Simulation summary

We ran r2SCAN on ScCuAu in I4mm and found that its DOS at EF is 0.34 per eV per atom.